{"compound": "PbBrI", "space_group": "P3m1", "method": "rev-vdW-DF2", "a-axis lattice constant [Å]": 4.501, "unit-cell edge length c [Å]": 6.661, "ρ_calc [g/cm3]": 5.884, "average nearest-neighbor distance ⟨d_NN⟩ [Å]": 3.127, "mean layer spacing [Å]": 6.661}
{"compound": "In2GaAlN4", "space_group": "P21", "method": "DFT-PBEsol", "a-axis lattice constant [Å]": 6.638, "b lattice parameter [Å]": 5.352, "unit-cell edge length c [Å]": 6.732}
{"compound": "Sr₂Ca₂Bi₂O", "space_group": "No. 44", "system": "(100)-oriented surface, t_film = 4.8 Å", "method": "PBE+D3", "calculated E_g (direct) [eV]": 1.090}
{"compound": "FeCoP", "space_group": "No. 62", "method": "DFT-PBEsol", "ρ_calc [g/cm3]": 7.710, "average nearest-neighbor distance ⟨d_NN⟩ [Å]": 2.158, "a-axis lattice constant [Å]": 5.581, "b lattice parameter [Å]": 3.484, "unit-cell edge length c [Å]": 6.457, "mean nearest-neighbour (NN) distance of iron for a coordination number of 13 [Å]": 2.568}